First-principles data

* Cl adatom on clean TaC(100), adsorbate density 0.78 nm^-2: r2SCAN+rVV10 substrate deformation energy E_def,sub 0.47 eV, adsorbate-slab interaction energy, excluding deformation energies -4.52 eV, adsorption energy contribution from nonlocal vdW correlation -0.12 eV, change in zero-point energy upon adsorption 0.03 eV, highest normal-mode wavenumber of the adsorbate in the harmonic approximation 302 1/cm
* AlMe2(OiPr) adsorbed on amorphous SiO2 with 4.1 OH per nm², 0.69 intact molecules per nm²: r2SCAN+rVV10 (remark: one small patch, and a learned potential made the glass; the surface is metastable, as it has a lower form; at best metastable, as a reacted form is lower in r2SCAN+rVV10) substrate deformation energy E_def,sub 2.90 eV, adsorbate contribution to the deformation energy 1.19 eV, adsorbate-slab interaction energy, excluding deformation energies -5.97 eV, adsorption energy contribution from nonlocal vdW correlation -0.45 eV
* ZrCl₄ on Si(100)(2×1) with a single OH and a single H on each dimer, the OH groups aligned on one side of the row, 0.85 intact molecules per nm²: r2SCAN+rVV10 substrate deformation energy E_def,sub 0.26 eV, adsorbate contribution to the deformation energy 0.54 eV, adsorbate-slab interaction energy, excluding deformation energies -2.05 eV, adsorption energy contribution from nonlocal vdW correlation -0.43 eV, change in zero-point energy upon adsorption 0.02 eV, highest normal-mode wavenumber of the adsorbate in the harmonic approximation 381 1/cm
* CF3COOH adsorbed on hydroxylated anatase TiO2(001), with 4.7 terminal OH per nm², coverage 0.78 per nm², intact: r2SCAN+rVV10 (remark: the real surface's reconstruction is left out) substrate deformation energy E_def,sub 0.42 eV, adsorbate contribution to the deformation energy 0.21 eV, adsorbate-slab interaction energy, excluding deformation energies -1.60 eV, adsorption energy contribution from nonlocal vdW correlation -0.21 eV
* H₂O/ZrN(100) adsorption system with a bare substrate, 0.73 intact molecules per nm²: r2SCAN+rVV10 (remark: the program warned about an electronic state) substrate deformation energy E_def,sub 0.03 eV, adsorbate contribution to the deformation energy 0.00 eV, adsorbate-slab interaction energy, excluding deformation energies -0.84 eV, adsorption energy contribution from nonlocal vdW correlation -0.13 eV, change in zero-point energy upon adsorption 0.07 eV, highest normal-mode wavenumber of the adsorbate in the harmonic approximation 3709 1/cm
* MeOH adsorbed on Ru(0001), with a quarter layer of O in hcp hollows (2×2), 0.99 intact molecules per nm²: r2SCAN+rVV10 substrate deformation energy E_def,sub 0.05 eV, adsorbate contribution to the deformation energy 0.03 eV, adsorbate-slab interaction energy, excluding deformation energies -1.24 eV, adsorption energy contribution from nonlocal vdW correlation -0.27 eV, change in zero-point energy upon adsorption 0.07 eV, highest normal-mode wavenumber of the adsorbate in the harmonic approximation 3642 1/cm
* adsorbed H₂O₂ on bare W(110), 0.88 intact molecules per nm²: r2SCAN+rVV10 (remark: at best metastable, as a reacted form is lower in r2SCAN+rVV10) substrate deformation energy E_def,sub 0.08 eV, adsorbate contribution to the deformation energy 0.04 eV, adsorbate-slab interaction energy, excluding deformation energies -1.14 eV, adsorption energy contribution from nonlocal vdW correlation -0.20 eV, change in zero-point energy upon adsorption 0.00 eV, highest normal-mode wavenumber of the adsorbate in the harmonic approximation 3626 1/cm
* N₂H₄ adsorbed on the hydroxylated monoclinic HfO₂ (-111) surface (2.3 terminal OH/nm² and 2.3 bridging OH/nm²), 0.76 intact molecules per nm²: r2SCAN+rVV10 substrate deformation energy E_def,sub 0.21 eV, adsorbate contribution to the deformation energy 0.02 eV, adsorbate-slab interaction energy, excluding deformation energies -1.98 eV, adsorption energy contribution from nonlocal vdW correlation -0.24 eV, change in zero-point energy upon adsorption 0.11 eV, highest normal-mode wavenumber of the adsorbate in the harmonic approximation 3521 1/cm